Formula & System & Theory & Remark & Result \\
\hline
diamond-cubic Ge & Sn_Ge center, charge state q = 0 & HSE06 (partly with r2SCAN force constants) + T-matrix and Boltzmann transport & the same calculation in r2SCAN missed its lab check & lattice thermal conductivity at 300 K (1e17 defects/cm³) 66.5 W/(m K); lattice thermal conductivity at 300 K (1e18 defects/cm³) 66.2 W/(m K); lattice thermal conductivity at 300 K (1e19 defects/cm³) 64.1 W/(m K); lattice thermal conductivity at 300 K (1e20 defects/cm³) 53.4 W/(m K); lattice thermal conductivity at 300 K (1e21 defects/cm³) 32.4 W/(m K) \\
silicon (001) (clean, 2x1 reconstruction) & band of the O-H stretch of OH bonded to Si (one mode per cell) at the reacting site after the step H2O(g) → OH* + H* (at the two atoms of one dimer (bare Si and bare Si)), cell area 2.4 nm² & r2SCAN+rVV10 & not checked against measurements; this method's intensities are noisy on Si and Ge, and weak ones by twofold or more; the product may have lower forms & infrared intensity (per cell, field normal to the surface) 20 km/mol \\
surface step H2O* + Br* → HBr* + OH* on the (110) face of molybdenum & - & optB88-vdW//rev-vdW-DF2 & not checked against measurements & reaction energy (each species adsorbed separately) 1.11 eV \\
am-SiO2 with a surface concentration of 4.1 Si-CH3 moieties per nm² & C atom (in C5H10O2; bonded to 4 C) of reacted tBuCOOH (turned into C6H13O2 (with CH3 from the slab, on Si)), at a coverage of 0.69/nm² & r2SCAN ΔSCF on r2SCAN+rVV10 geometries & its lab check passed, but had no case like this; one small patch, and a learned potential made the glass; other products may be lower & core-level C 1s binding energy (from the vacuum level of the adsorbate-free surface, calibrated to one measured line) 289.96 eV \\
amorphous In-Ga-O with In:Ga = 1:2 & O atom (neighbours Ga at 1.85 Å (which has 4 O), Ga at 1.88 Å (4 O), In at 2.09 Å (5 O); 2.36 Å from the defect) at interstitial H (charge 0; as H on metal; nearest metals Ga at 2.0 Å, Ga at 2.7 Å, Ga at 2.8 Å, Ga at 3.0 Å and Ga at 3.1 Å) & LAK on r2SCAN geometries & a learned potential made the glass; this form is never the stable one in HSE06 & net s spin on the atom (in its PAW sphere) 0.005 electrons; net p spin on the atom (in its PAW sphere) 0.042 electrons \\
gas-phase dissociative electron attachment e⁻ + NEt → C2H5⁻ + N & parent molecule: ethylnitrene & PBE0-D3(BJ)//ωB97X-D3(BJ) & not checked against measurements & thermochemical threshold energy at 0 K 3.64 eV \\
single Bi atom on freestanding graphene with a divacancy whose 4 edge carbons each bind a single H & - & rev-vdW-DF2 on r2SCAN+rVV10 geometries & not checked against measurements & barrier to pass through the sheet from where it lands 3.60 eV \\
tetragonal (P42/nmc) ZrO2 with Ce on 6.25% of the cation sites & clamped to the polar phase's (001) plane at +1% biaxial strain, in its own lowest orientation, one quasi-random Zr30Ce2O64 cell & LDA & not checked against measurements & mean optical permittivity 5.69 \\
peroxo defect of charge +2 arising from hole self-trapping in noncrystalline In-Ga oxide (In:Ga molar ratio 2:1) & on atoms no more than a few Å from an O site at the VB top that originally had one Ga–O bond of 1.94 Å and In–O bonds of 2.14 and 2.14 Å & DD-PBE0 & a learned potential made the glass; not checked against measurements, and a related check on crystals missed; a single hole may be bound too weakly; one site in one model & effective correlation energy U -0.84 eV \\
near-interface Si dangling bond backed by three Si, SiO2 on Si(001), model 3 & 0.8 Å into the Si from interface 2, total charge -1, reaction: Si-H + H in a bond of the channel → bare Si + H2 & HSE06 & one path at one site in one model; the bonds that change differ from those named; the reactants have a lower arrangement; the products have a lower arrangement; this method missed its lab check & reaction energy (final less initial state) 0.39 eV \\
Ir(111)-(2×2) with 0.25 ML of O in fcc sites & O atom (in CO; bonded to C; one of 2 alike) of reacted W(CO)6 (split into C4O4W (on Ir and O) and 2 × CO (on Ir)), at a coverage of 0.98/nm² & r2SCAN on r2SCAN+rVV10 geometries & other products may be lower & Bader charge of O (ground state) -1.10 e; Bader charge of O (with the core hole, counting its charge) -0.69 e; adsorbate's gain of Bader electrons with the core hole (which overstates the charge transfer) 0.96 \\
decomposition of surface-bound Al(CH3O)Cl to surface-bound AlCl and CH3O on aluminum-terminated Al3Ta(110) & - & harmonic transition-state theory on optB88-vdW//rev-vdW-DF2 & the same calculation in rev-vdW-DF2 missed its lab check on barriers; the saddle has no imaginary mode on a rigid slab & log10 of the forward rate constant in s⁻¹ (200 °C) 4.4; log10 of the forward rate constant in s⁻¹ (300 °C) 5.9; log10 of the forward rate constant in s⁻¹ (400 °C) 6.9; log10 of the backward rate constant in s⁻¹ (300 °C, per site at unit coverages) 12.1 \\